| formula | system | theory | remark | q<sub>Bader</sub> of the reacting W atom at the transition state [e] | q<sub>Bader</sub> of the reacting Hf atom at the transition state [e] | q<sub>Bader</sub> of the reacting Cl atom at the transition state [e] |
|---|---|---|---|---|---|---|
| bare tungsten(110) | reaction HfCp2Cl2 → Hf(C5H5)2Cl* + Cl* (HfCp2Cl2 = dichlorobis(cyclopentadienyl)hafnium) at a full inhibitor layer of (dimethylamino)trimethylsilane (bound by SiMe3(NMe2) → SiC5H14N* + ½ H2; 2.0 per nm²), surface cell area 1.48 nm² | r2SCAN+rVV10 | its electronic state is in doubt; the inhibitors move aside, over an unknown barrier | -0.03 | 1.96 | -0.73 |